DFT results

| compound | symmetry | case | functional | remark | result |
|---|---|---|---|---|---|
| ordered In₀.₅Ga₀.₅P | P4̄m2 | in the InGaAs₂ lattice | PET-OMAD-S+D3(BJ) (machine-learned potential) | - | lowest optical-branch frequency at the BZ center (negative for an imaginary mode) 79.15 cm^-1 |
| Sr3HfTi2O9 | Cmmm | at 2 GPa | LDA | - | volume per atom 12 Å3/atom |
| ordered Ge₀.₂₅Si₀.₇₅ | P3̄m1 | - | r²SCANh | - | theoretical smallest valence-to-conduction band gap at the same k-point 1.385 eV |
| barium sulphate | Cmcm | - | PBEsol | doubtful | directionally averaged hole effective mass (harmonic mean) 5.451 mₑ |